CrW<sub>2</sub>Ta<sub>2</sub>Zr in C2/m by GGA-PBEsol → DOS within ~0.2 eV of E<sub>F</sub> 0.501 states/eV per atom
RuPtNi2 in R-3m by GGA-PBE → DOS within ~0.2 eV of E<sub>F</sub> 1.321 states/eV per atom, ⟨v<sub>F</sub>⟩ 3.234 10⁵ m/s
NiPtS<sub>2</sub> in Pmmm, under biaxial strain of +1.5% in the (001) plane by GGA-PBE (remark: doubtful) → DOS within ~0.2 eV of E<sub>F</sub> 0.224 states/eV per atom, ⟨v<sub>F</sub>⟩ 2.327 10⁵ m/s
face-centered cubic Pd by GGA-PBE → DOS within ~0.2 eV of E<sub>F</sub> 2.234 states/eV per atom, ⟨v<sub>F</sub>⟩ 2.743 10⁵ m/s, arithmetic mean of the Voigt and Reuss shear moduli 42.79 GPa, Young's modulus (Voigt–Reuss–Hill average) 118.3 GPa, elastic stiffness constant C<sub>11</sub> 199.9 GPa, elastic stiffness constant C<sub>12</sub> 152.3 GPa; vs experiment: shear modulus 46.1 GPa (fcc), Young's modulus 112 GPa, C11 227.1 GPa (single crystal, 300 K), C12 173 GPa (single crystal, 298 K)
cubic CaRuO3 in Pm-3m by r²SCAN → DOS within ~0.2 eV of E<sub>F</sub> 0.212 states/eV per atom, spin polarization near the Fermi level -74.78 %, maximum site-projected spin moment 1.135 Bohr magnetons
NbSe<sub>2</sub>, isolated sheet by rSCAN → DOS within ~0.2 eV of E<sub>F</sub> 0.854 states/eV per atom
Co<sub>6</sub>NbTi in P4/mmm by DFT-LDA → DOS within ~0.2 eV of E<sub>F</sub> 1.177 states/eV per atom
NiPdGeSi in Pmn2<sub>1</sub> by PW91 → DOS within ~0.2 eV of E<sub>F</sub> 0.278 states/eV per atom
AgCoY<sub>2</sub> in P4/mmm, in the unit cell of Ca<sub>2</sub>CoAg by GGA-PBEsol → DOS within ~0.2 eV of E<sub>F</sub> 0.789 states/eV per atom, ⟨v<sub>F</sub>⟩ 4.226 10⁵ m/s, spin polarization near the Fermi level -0.54 %, maximum site-projected spin moment 0.844 Bohr magnetons
Pd<sub>2</sub>PtCoSi<sub>4</sub> in Pm by LAK → DOS within ~0.2 eV of E<sub>F</sub> 0.245 states/eV per atom
VNb in Cmmm, under biaxial strain of +2.4% in the (010) plane by LAK → DOS within ~0.2 eV of E<sub>F</sub> 1.692 states/eV per atom, ⟨v<sub>F</sub>⟩ 3.735 10⁵ m/s, E<sub>strained</sub> − E<sub>unstrained</sub> 11.71 meV per atom, average in-plane stress (tensile positive) 3.509 GPa
NbSiC2 in P3m1, -1.6% biaxial strain in the (0001) plane by GGA-PBEsol → DOS within ~0.2 eV of E<sub>F</sub> 0.280 states/eV per atom
SnMgSTe in P4/mmm, at p = 1.5 GPa by GGA-PBEsol (remark: doubtful) → DOS within ~0.2 eV of E<sub>F</sub> 0.099 states/eV per atom
Al<sub>2</sub>Cu<sub>5</sub>Ni in R-3m, under biaxial strain of -1% in the (11-20) plane by WC → DOS within ~0.2 eV of E<sub>F</sub> 0.309 states/eV per atom, E<sub>strained</sub> − E<sub>unstrained</sub> 2.513 meV per atom, average in-plane stress (tensile positive) -3.534 GPa
NiCo<sub>2</sub>Fe in P4/mmm, -2% [100] uniaxial strain by DFT-LDA (remark: doubtful) → DOS within ~0.2 eV of E<sub>F</sub> 1.071 states/eV per atom, spin polarization near the Fermi level -25.69 %
In in P63/mmc by GGA-PBEsol → DOS within ~0.2 eV of E<sub>F</sub> 0.413 states/eV per atom